Computed values

We ran r²SCAN+rVV10 on cubic LaAlO₃(110) on top of SiC₂N₄(110) and found that its minimum distance across the interface d_min is 1.61 angstrom and its interfacial dipole energy is 0.0665 eV.

We ran r²SCAN+rVV10 on TiH₂(101) on top of Bi₂TeO₆(110) and found that its minimum distance across the interface d_min is 1.81 angstrom and its interfacial dipole energy is -0.313 eV.

When VH₂(111) on top of FeNi₃(111) is calculated with r²SCAN+rVV10, the minimum distance across the interface d_min is 1.63 angstrom.

We ran r²SCAN+rVV10 on Co₂MnGe(110) on top of cubic CsPbBr₃(110) and found that its minimum distance across the interface d_min is 2.46 angstrom and its interfacial dipole energy is -0.208 eV.

When PdGe(011) on top of trigonal GeO₂(101̄0) is calculated with r²SCAN+rVV10, the minimum distance across the interface d_min is 1.75 angstrom.

When I41/amd Sn(100) on C2/m CoGe(001), fit 3 is calculated with r²SCAN+rVV10, the minimum distance across the interface d_min is 2.40 angstrom and the contact potential difference (CPD) is 0.0748 eV.

When Fm-3m Au(100) on Fd-3m CoCr2O4(100) is calculated with r²SCAN+rVV10, the minimum distance across the interface d_min is 2.21 angstrom and the interfacial dipole energy is -0.153 eV.

We ran r²SCAN+rVV10 on TaS₃(101̄) on top of Si(111) and found that its minimum distance across the interface d_min is 2.18 angstrom.

We ran r²SCAN+rVV10 on Ta₆S(101̄) on top of Si(110) and found that its minimum distance across the interface d_min is 2.34 angstrom and its interfacial dipole energy is -0.953 eV.

When hexagonal BN(0001) on top of Si(111) is calculated with r²SCAN+rVV10, the minimum distance across the interface d_min is 3.01 angstrom.

We ran r²SCAN+rVV10 on PtCoO₂(0001) on top of NaAlF₄(010) and found that its minimum distance across the interface d_min is 2.38 angstrom and its interfacial dipole energy is 2.43 eV.

We ran r²SCAN+rVV10 on CoSi(110) on top of As₂Se₃(010) and found that its minimum distance across the interface d_min is 2.28 angstrom and its interfacial dipole energy is -0.207 eV.

When NbAs₂(001) on top of cubic CdS(110) is calculated with r²SCAN+rVV10, the minimum distance across the interface d_min is 2.42 angstrom and the interfacial dipole energy is -0.561 eV.

We ran r²SCAN+rVV10 on CuTe(001) on top of CaCd₂Sb₂(0001) and found that its minimum distance across the interface d_min is 3.04 angstrom and its interfacial dipole energy is 0.285 eV.

We ran r²SCAN+rVV10 on cubic C(110) on top of PbZrO₃(100), coincidence cell 2 and found that its minimum distance across the interface d_min is 1.42 angstrom.

When cubic CuI(110) on top of Cu₂O(110), coincidence cell 2 is calculated with r²SCAN+rVV10, the minimum distance across the interface d_min is 1.88 angstrom.

We ran r²SCAN+rVV10 on Fd-3m YIr2(110) on Cc Cu2GeS3(010) and found that its minimum distance across the interface d_min is 2.23 angstrom and its interfacial dipole energy is -0.494 eV.

When P6/mmm LaZn5(10-10) on Fm-3m CaF2(111) is calculated with r²SCAN+rVV10, the minimum distance across the interface d_min is 2.49 angstrom and the interfacial dipole energy is 0.849 eV.

When DyCl₃(001) on top of ZnGa₂O₄(100) is calculated with r²SCAN+rVV10, the minimum distance across the interface d_min is 2.15 angstrom and the interfacial dipole energy is 0.174 eV.

We ran r²SCAN+rVV10 on P-3m1 PtSe2(0001) on Pmn21 Cu2HgSiS4(010) and found that its minimum distance across the interface d_min is 2.50 angstrom and its interfacial dipole energy is -0.173 eV.

When hexagonal La(0001) on top of CaF₂(111), coincidence cell 2 is calculated with r²SCAN+rVV10, the minimum distance across the interface d_min is 2.52 angstrom and the interfacial dipole energy is 1.27 eV.

We ran r²SCAN+rVV10 on Fm-3m ZrC(100) on P63mc PbI2(0001) [4H polytype] and found that its minimum distance across the interface d_min is 3.48 angstrom and its interfacial dipole energy is 0.179 eV.

When CsCl(100) on top of GaAs(100), coincidence cell 2 is calculated with r²SCAN+rVV10, the minimum distance across the interface d_min is 2.57 angstrom and the interfacial dipole energy is -0.721 eV.

When NiAs(101̄0) on top of ZnAl₂S₄(110) is calculated with r²SCAN+rVV10, the minimum distance across the interface d_min is 2.33 angstrom and the interfacial dipole energy is -0.351 eV.

We ran r²SCAN+rVV10 on Mo₅Si₃(101) on top of CdP₂(010) and found that its minimum distance across the interface d_min is 2.32 angstrom and its interfacial dipole energy is 0.792 eV.

We ran r²SCAN+rVV10 on Al(110) on top of LaVO₄(001) and found that its minimum distance across the interface d_min is 1.80 angstrom and its interfacial dipole energy is 0.0840 eV.

We ran r²SCAN+rVV10 on Fm-3m Ag(111) on R-3m SrCN2(11-20), fit 3 and found that its minimum distance across the interface d_min is 2.45 angstrom and its interfacial dipole energy is 1.65 eV.

We ran r²SCAN+rVV10 on NbB₂(0001) on top of As₂Te₃(100) and found that its minimum distance across the interface d_min is 2.61 angstrom and its interfacial dipole energy is 0.0238 eV.

We ran r²SCAN+rVV10 on Fm-3m TaC(100) on F-43m CuBr(110) and found that its minimum distance across the interface d_min is 1.91 angstrom and its interfacial dipole energy is -0.805 eV.

We ran r²SCAN+rVV10 on LiGa(111) on top of K₂O(111) and found that its minimum distance across the interface d_min is 1.86 angstrom and its interfacial dipole energy is 2.75 eV.

When KAlF₄(001) on top of Y₂Ge₂O₇(001) is calculated with r²SCAN+rVV10, the minimum distance across the interface d_min is 2.30 angstrom.

We ran r²SCAN+rVV10 on Ca(111) on top of RbErS₂(0001) and found that its minimum distance across the interface d_min is 4.71 angstrom and its interfacial dipole energy is 1.33 eV.